Simulation summary

1. trigonal Cs2 Mg2 O12 S3 (P3): NEVPT2 Ni(II) ³T2 crystal-field band energy 0.69 eV, Ni²⁺ ³A_2 → ³T_1(F) transition energy 1.19 eV, Ni²⁺ ³A_2 → ³T_1(P) transition energy 2.93 eV